compound	method	remark	distance to the nearest Ag atom at the step's foot [Å]	AIM atomic charge at the step's foot [e]	absolute value of the Hirshfeld magnetic moment at the step's foot [Bohr magnetons]
single Fe adatom at a densely packed step edge of Ag(100)	r2SCAN+rVV10	the adatom is metastable, as it's lower once it enters or rearranges the surface	2.60	0.39	3.38